Simulation summary

With r2SCAN+rVV10, we obtain for CsPmTiSe₄ [No. 11] a formation energy from the elements of -1.7 eV per atom. With r2SCAN+rVV10, we obtain for FrCmSe₂ [No. 166] a formation energy from the elements of -1.9 eV per atom. Calculations on CsTlGeSeS₂ [No. 12] with r2SCAN+rVV10 yield a formation energy from the elements of -0.8 eV per atom. With r2SCAN+rVV10, we obtain for C₂H₃Cl₃GaN [No. 62] a formation energy from the elements of -0.6 eV per atom. With r2SCAN+rVV10, we obtain for Sc(NH₃)Cl₃ [No. 2] a formation energy from the elements of -1.5 eV per atom. With DFT (r2SCAN), we obtain for RuIrGe₂ [No. 26] a formation energy from the elements of -0.3 eV per atom. With r2SCAN+rVV10, we obtain for C₁₇H₁₆O₃ [No. 4] a formation energy from the elements of -0.1 eV per atom. With r2SCAN+U, we obtain for Bi₂MnPd₃O₈ [No. 2] a formation energy from the elements of -1.2 eV per atom. With r2SCAN+U, we obtain for Mg₃₀CoVO₃₂ [No. 123] a formation energy from the elements of -3.0 eV per atom. Calculations on SrCeI4 [C2/c] with r2SCAN+U yield a formation energy from the elements of -1.8 eV per atom. Calculations on Zr₂VAl [No. 123] with DFT (r2SCAN) yield a formation energy from the elements of -0.3 eV per atom. Calculations on Ta₃Cr₈Si₈ [No. 62] with DFT (r2SCAN) yield a formation energy from the elements of -0.4 eV per atom. With r2SCAN+rVV10, we obtain for Fr₂NbSCl₅ [No. 107] a formation energy from the elements of -1.9 eV per atom. With DFT (r2SCAN), we obtain for YPt₉Sn₂ [No. 123] a formation energy from the elements of -0.6 eV per atom. Calculations on YIn₃Cl₆ [No. 14] with r2SCAN+rVV10 yield a formation energy from the elements of -1.7 eV per atom. Calculations on PbInCrCl₆ [No. 149] with r2SCAN+U+rVV10 yield a formation energy from the elements of -1.2 eV per atom.